Neutral interstitial silver (Ag_i) in monoclinic In3Ag2Au3 in C2/m (24 atoms per supercell) was studied in GGA-PBEsol, where its DOS near EF (about ±0.4 eV) equals 0.278 states/eV per atom.
Within r²SCAN, a neutral boron interstitial defect (B_i) in orthorhombic Al3Co in Cmcm (24 atoms per supercell) is found to have a DOS near EF (about ±0.4 eV) of 0.325 states/eV per atom.
Au substituting for Pt in PtPdSn4 in P4/mmm (1 in 4) was studied in r²SCAN, where its DOS near EF (about ±0.4 eV) equals 0.361 states/eV per atom.
A niobium-on-hafnium substitution (Nb_Hf) in trigonal InCuNiHf in P-3m1 (substituted fraction x = 1/8) was studied in r²SCAN, where its DOS near EF (about ±0.4 eV) equals 0.483 states/eV per atom.
Within DFT-LDA, a neutral hydrogen interstitial defect (H_i) in orthorhombic Ni12FeMn3 in Cmmm (32 atoms per supercell) is found to have a DOS near EF (about ±0.4 eV) of 0.913 states/eV per atom, a degree of spin polarisation around EF of -11.17 %, a net μ_spin per cell of 39.62 Bohr magnetons and a max. atomic spin moment ms of 3.460 Bohr magnetons.
A neutral missing zirconium atom (v_Zr) (next to 3 Se and 3 Te) in trigonal PtZrSe2Te2 in P3m1 (36 atoms per supercell) was studied in r2SCAN+rVV10, where its DOS near EF (about ±0.4 eV) equals 0.297 states/eV per atom.
A cadmium-on-gallium substitution (Cd_Ga) in monoclinic Ga2Ni4La3 in C2/m (substituted fraction x = 1/6) was studied in DFT-LDA, where its DOS near EF (about ±0.4 eV) equals 0.796 states/eV per atom.
monoclinic Al5Cu2Co2Ir in C2/m was studied in GGA-PBEsol, where its DOS near EF (about ±0.4 eV) equals 0.475 states/eV per atom.
Within r²SCAN, a magnesium-on-indium substitution (Mg_In) in tetragonal InAgAu in I4mm (x_Mg = 11.1%) is found to have a DOS near EF (about ±0.4 eV) of 0.297 states/eV per atom.
trigonal ordered PtSe1.8Te0.2 in P3m1 was studied in HSE12s, where its DOS near EF (about ±0.4 eV) equals 0.184 states/eV per atom.
ZrCd3 in Pm-3m was studied in GGA-PBEsol, where its DOS near EF (about ±0.4 eV) equals 0.756 states/eV per atom.
Within r²SCAN, a neutral missing lanthanum atom (v_La) in tetragonal Al2LaSi2 in I4/mmm (45 atoms per supercell) is found to have a DOS near EF (about ±0.4 eV) of 0.392 states/eV per atom.
Within HSE, tetragonal AgAuMg2 in P4/mmm is found to have a DOS near EF (about ±0.4 eV) of 0.247 states/eV per atom.
Within r²SCAN, Co substituting for Al in Cu2Sb-type MnAlGe in P4/nmm (1 in 8) is found to have a DOS near EF (about ±0.4 eV) of 0.367 states/eV per atom, a degree of spin polarisation around EF of 14.64 %, a net μ_spin per cell of 20.11 Bohr magnetons and a max. atomic spin moment ms of 2.623 Bohr magnetons.
An aluminum-on-gallium substitution (Al_Ga) in monoclinic Ga2Ni3La2 in P21/m (substituted fraction x = 1/8) was studied in GGA-PBEsol, where its DOS near EF (about ±0.4 eV) equals 0.672 states/eV per atom.
A cadmium-on-ruthenium substitution (Cd_Ru) (site 2 of 2) in orthorhombic Ru2Si in Pnma (substituted fraction x = 1/16) was studied in DFT-LDA, where its DOS near EF (about ±0.4 eV) equals 0.778 states/eV per atom.
Neutral copper on the magnesium site (Cu_Mg) in monoclinic CuAu3Mg in C2/c (30 atoms per supercell) was studied in GGA-PBEsol, where its DOS near EF (about ±0.4 eV) equals 0.297 states/eV per atom.
Neutral titanium on the tungsten site (Ti_W) (next to 2 Ti and 6 W) in monoclinic W5Ti3 in C2/m (24 atoms per supercell) was studied in GGA-PBEsol, where its DOS near EF (about ±0.4 eV) equals 1.048 states/eV per atom.
orthorhombic Pt4Ti3Si4 in Immm was studied in GGA-PBEsol, where its DOS near EF (about ±0.4 eV) equals 0.551 states/eV per atom, its VRH shear modulus G equals 82.39 GPa, its VRH-averaged elastic modulus E equals 217.7 GPa, its max. Γ phonon freq. (computed cell) equals 504.3 cm⁻¹, its Poisson's ratio (Voigt–Reuss–Hill average) equals 0.321 and its speed of sound (longitudinal, polycrystalline) equals 5.466 km/s.
Within r2SCAN+SOC, tetragonal CuRh3Ca2Sb4 in P-4m2 is found to have a DOS near EF (about ±0.4 eV) of 0.509 states/eV per atom.
Zr5P2Se4 in C2/m was studied in rev-vdW-DF2, where its DOS near EF (about ±0.4 eV) equals 0.348 states/eV per atom.
rhombohedral Sn4AuNi2 in R-3m was studied in DFT-LDA, where its DOS near EF (about ±0.4 eV) equals 0.383 states/eV per atom.
Within r2SCAN+rVV10, In substituting for Ge in CaNiGe in P4/nmm (1 in 8) is found to have a DOS near EF (about ±0.4 eV) of 0.649 states/eV per atom.
hexagonal AlTa2TiC2 in P63/mmc was studied in HSE, where its DOS near EF (about ±0.4 eV) equals 0.232 states/eV per atom.